First-principles data

- Cr4NiGaC2 in P-6m2, No. 187: SevenNet-0 (machine-learned potential) Hill shear modulus 47.37 GPa, E_Hill 129.5 GPa, c11 195.8 GPa, c12 113.4 GPa, c13 155.6 GPa, c33 294.2 GPa
- AgAlTiSe4 in I-4, No. 82: TASK onset energy of strong light absorption (abs. coeff. 10/μm) 2.276 eV, reflectivity at 589 nm 27.43 %, n(589 nm) 3.191, imaginary refractive index (589 nm) 0.161, n(193 nm) 1.925, imaginary refractive index (193 nm) 0.923
- Ti2Ni4CdGa in P4/mmm, No. 123: AM05 V/N 13.0 Å3/atom
- ordered InP0.6Sb0.4 in Imm2, No. 44, (001) plane strained biaxially by +3%: HSE06 hybrid DFT calculated bandgap 0.30 eV